## pristine TiN(100), Mo(CO)6 adsorbed on a full inhibitor layer of benzotriazole (bound by benzotriazole → C6H4N3* + ½ H2; 5.0 per nm²), 1.78 nm² supercell, gas pressure 10 Pa
transition-state theory on r²SCAN+rVV10 results
remark: not checked against measurements; with estimated vibrations
log10 of the equilibrium fractional coverage by the intact molecule, ignoring reactions (250 °C): -9.6

## monoclinic HfO$_{2}$(001) after amination to coverages of 3.8 nm⁻² bridging NH$_{2}$ and 3.8 nm⁻² bridging OH, HfCl4 adsorbed on a full inhibitor layer of aniline (bound by aniline + NH2* → C6H6N* + NH3; 3.8 per nm²), less one molecule per cell,, 1.06 nm² supercell, gas pressure 10 Pa
transition-state theory on ωB97M-V//r²SCAN+rVV10 results
remark: not checked against measurements; the slab has a lower form; with estimated vibrations
log10 of the equilibrium fractional coverage by the intact molecule, ignoring reactions (250 °C): 0.0